Calculated properties

According to r2SCAN+rVV10//rev-vdW-DF2, CH2CCH2(ads) → CH2CCH(ads) + H(ads) on ε-TaN(10-11) (N termination) (remark: the same calculation in rev-vdW-DF2 missed its lab check) has an intrinsic activation energy of the surface step, from the adsorbed reactant of 0.47 eV and a saddle-point energy with respect to the gaseous reactant of -3.37 eV. According to optB88-vdW//rev-vdW-DF2, the Al–I scission step Al(N(CH3)2)I(a) → Al(N(CH3)2)(a) + I(a) on the γ-TiAl(110) slab with Al termination (remark: the same calculation in rev-vdW-DF2 missed its lab check; the saddle has no imaginary mode on a rigid slab; the top lies below the separated reactants or products) has an intrinsic activation energy of the surface step, from the adsorbed reactant of 0.72 eV. According to optB88-vdW//rev-vdW-DF2, the bond scission of adsorbed NH2N that gives NH2* and N* on molybdenum (110) (remark: the same calculation in rev-vdW-DF2 missed its lab check) has an intrinsic activation energy of the surface step, from the adsorbed reactant of 0.53 eV. At the rev-vdW-DF2 level, the bond scission of adsorbed CHCO that gives CHC* and O* on ruthenium (0001) (remark: this method missed its lab check) shows an intrinsic activation energy of the surface step, from the adsorbed reactant of 1.30 eV. At the RPBE//rev-vdW-DF2 level, the bond scission of adsorbed SiH2Cl that gives SiHCl* and H* on iridium (111) (remark: the saddle is mainly another motion than the bond's breaking) shows an intrinsic activation energy of the surface step, from the adsorbed reactant of 0.09 eV. At the RPBE//rev-vdW-DF2 level, the CH3* → CH2* + H* step on the Ni-terminated δ-Ni2Si(100) slab (axes b < a < c) (remark: the saddle has no imaginary mode on a rigid slab) shows an intrinsic activation energy of the surface step, from the adsorbed reactant of 0.78 eV. According to RPBE//rev-vdW-DF2, the bond-breaking step that turns adsorbed CH3OH into adsorbed CH2OH plus hydrogen adatom on N/Ti-terminated TiN(100) has an intrinsic activation energy of the surface step, from the adsorbed reactant of 1.73 eV and a saddle-point energy with respect to the gaseous reactant of 1.59 eV. According to rev-vdW-DF2, HCl* → Cl* + H* on Si-terminated NiSi2(111) (remark: this method missed its lab check) has an intrinsic activation energy of the surface step, from the adsorbed reactant of 0.25 eV and a saddle-point energy with respect to the gaseous reactant of 0.05 eV. According to optB88-vdW//rev-vdW-DF2, surface decomposition of TaF5* to TaF4* + F* on the Al termination of Al3Ta(110) (remark: the same calculation in rev-vdW-DF2 missed its lab check) has an intrinsic activation energy of the surface step, from the adsorbed reactant of 0.12 eV and a saddle-point energy with respect to the gaseous reactant of -2.22 eV. According to rev-vdW-DF2, the reaction Al(acac)I* → Al(acac)* + I* on Al-terminated θ-CuAl2(001) (acac: acetylacetonate) (remark: this method missed its lab check; the surface itself rearranges) has an intrinsic activation energy of the surface step, from the adsorbed reactant of 0.62 eV. According to r2SCAN+rVV10//rev-vdW-DF2, the bond-breaking step that turns adsorbed CH3N(C)CH3 into adsorbed CH3N(C)CH2 plus hydrogen adatom on Al/Co-terminated CoAl(110) (remark: the same calculation in rev-vdW-DF2 missed its lab check; the slab's lower magnetic state isn't used) has an intrinsic activation energy of the surface step, from the adsorbed reactant of 1.38 eV. At the optB88-vdW//rev-vdW-DF2 level, the reaction AlH2(dmap)* → AlH(dmap)* + H* on Al/Ni-terminated NiAl(110) (dmap: 1-dimethylamino-2-propoxide) (remark: the same calculation in rev-vdW-DF2 missed its lab check) shows an intrinsic activation energy of the surface step, from the adsorbed reactant of 0.18 eV and a saddle-point energy with respect to the gaseous reactant of -1.99 eV. At the rev-vdW-DF2 level, the reaction (Cp)* → cyclo[CCHCHCHCH]* + H* on Rh(111) precovered with 3.0 I per nm² (surface cell area 1.01 nm²) (remark: this method missed its lab check on clean surfaces' barriers) shows an intrinsic activation energy of the surface step, from the adsorbed reactant of 1.19 eV, a reverse activation energy relative to the separately adsorbed products of 0.49 eV and a TS energy shift, covered minus clean surface, gas-referenced of 0.22 eV. According to rev-vdW-DF2, SiH2I_ads → SiHI_ads + H_ads on silicon-terminated tetragonal WSi2(112) (remark: this method missed its lab check) has an intrinsic activation energy of the surface step, from the adsorbed reactant of 0.46 eV. At the RPBE//rev-vdW-DF2 level, SiF2CH3* dissociation into SiFCH3* and F* on the Si-terminated C49-TiSi2(021) surface (a < c < b) shows an intrinsic activation energy of the surface step, from the adsorbed reactant of 0.83 eV. At the RPBE//rev-vdW-DF2 level, the dissociation of MoO2* into MoO* and O* on the Si-terminated (112) surface of tetragonal MoSi2 precovered with 12.1 O atoms/nm² (surface cell area 1.24 nm²) (remark: the surface itself rearranges; the layer rearranges into a higher form than its reference, and a lower one may exist; the layer has a lower arrangement that the search missed; may include a further rebuilding of the surface) shows an intrinsic activation energy of the surface step, from the adsorbed reactant of 1.25 eV.